Computed values

A-lanthanum(III) oxide, missing O atom adjacent to Al at the La position (v_O–Al_La), charge -2, spin 1, on the O site with 4 La at a mean 2.39 Å, about C1 symmetry, nucleus: La with 6 O at 2.38 to 2.85 Å, 3.92 Å from the atom with the most spin
functional: r2SCAN on HSE06 geometries
remark: hardly checked against measurements for such a metal; the ground state is unsure; probably depends on the cell's size; the orbital term is left out, and may be large; the isotropic part lacks core polarization
A_iso(¹³⁹La): 44.0 MHz
¹³⁹La dipolar hyperfine term A_dip (A∥ = A_iso + 2A_dip): 6.78 MHz